First-principles data

crystal	space group	case	functional	remark	result
4H-SiC	-	V_Si-V_C, 4H phase, q = -2, Si and C lattice sites with 4 Si–C distances of 1.88–1.89 Å and 4 C–Si distances of 1.88–1.90 Å, respectively	r²SCAN	such values missed their lab check; the frozen core may make Si's shifts 10 to 20% too large	average initial-state Si 2p core-level shift (CLS, binding-energy scale) from pristine bulk for 2 atoms in the shell 2.4 Å from the defect center, lower in value of the shell's 2 environments -0.01 eV; initial-state Si 2p core-level shift (CLS, binding-energy scale) from pristine bulk for one atom in the shell 2.4 Å from the defect center, higher in value of the shell's 2 site classes 0.04 eV; average initial-state Si 2p core-level shift (CLS, binding-energy scale) from pristine bulk for 3 atoms in the shell 3.2 Å from the defect center, lower in value of the shell's 2 environments -1.21 eV; Si 2p BE(defective) − BE(pristine), initial state only, 3-atom mean for the higher-valued of 2 kinds of site at 3.2 Å from the defect centre -1.14 eV; initial-state contribution to the Si 2p XPS binding-energy shift from the pristine crystal, averaged over 3 atoms 3.8 Å from the defect centre -1.18 eV
α-quartz SiO2	P3221	As on Si's site next to F on O's site, charge 0	r²SCAN	such values missed their lab check	silicon 2p initial-state core-level shift (CLS) in binding energy with respect to the pristine crystal, for the one atom with the lower value among 2 inequivalent types 3.3 Å from the center of the defect -0.18 eV; initial-state Si 2p core-level shift (CLS, binding-energy scale) from pristine bulk for one atom in the shell 3.3 Å from the defect center, higher in value of the shell's 2 site classes -0.11 eV; initial-state O 1s core-level shift ΔE_B with respect to the perfect crystal for the atom at 3.5 Å from the defect centre -0.13 eV; initial-state O 1s core-level shift ΔE_B with respect to the perfect crystal for the atom at 3.7 Å from the defect centre 0.08 eV; initial-state O 1s core-level shift ΔE_B with respect to the perfect crystal for the atom at 3.8 Å from the defect centre -0.25 eV; initial-state O 1s core-level shift ΔE_B with respect to the perfect crystal for the atom at 3.9 Å from the defect centre -0.02 eV
diamond cubic Si	Fd-3m	Ge on Si's site next to interstitial F, charge +1	r²SCAN	such values missed their lab check; one k-point can split like atoms by about 0.3 eV; the frozen core may make Si's shifts 10 to 20% too large	initial-state Si 2p core-level shift ΔE_B with respect to the perfect crystal for the atom at 1.3 Å from the defect centre 1.49 eV; average initial-state Si 2p core-level shift (CLS, binding-energy scale) from pristine bulk for 2 atoms in the shell 3.0 Å from the defect center, lower in value of the shell's 2 environments 0.39 eV; initial-state Si 2p core-level shift (CLS, binding-energy scale) from pristine bulk for one atom in the shell 3.0 Å from the defect center, higher in value of the shell's 2 site classes 1.45 eV; initial-state contribution to the Si 2p XPS binding-energy shift from the pristine crystal, averaged over 2 atoms 3.2 Å from the defect centre 0.28 eV; initial-state Si 2p core-level shift ΔE_B with respect to the perfect crystal for the atom at 3.6 Å from the defect centre 0.30 eV; initial-state contribution to the Si 2p XPS binding-energy shift from the pristine crystal, averaged over 2 atoms 3.7 Å from the defect centre 0.29 eV
beta-Si3N4	P63/m	P on N's site, charge 0, on the N site with 3 Si at 1.73 to 1.74 Å	r²SCAN	such values missed their lab check; the frozen core may make Si's shifts 10 to 20% too large	average initial-state Si 2p core-level shift (CLS, binding-energy scale) from pristine bulk for 2 atoms in the shell 2.1 Å from the defect center, lower in value of the shell's 2 environments -0.41 eV; initial-state Si 2p core-level shift (CLS, binding-energy scale) from pristine bulk for one atom in the shell 2.1 Å from the defect center, higher in value of the shell's 2 site classes -0.20 eV; initial-state Si 2p core-level shift ΔE_B with respect to the perfect crystal for the atom at 3.0 Å from the defect centre 0.14 eV; initial-state contribution to the Si 2p XPS binding-energy shift from the pristine crystal, averaged over 2 atoms 3.4 Å from the defect centre 0.10 eV; initial-state contribution to the Si 2p XPS binding-energy shift from the pristine crystal, averaged over 2 atoms 4.2 Å from the defect centre -0.16 eV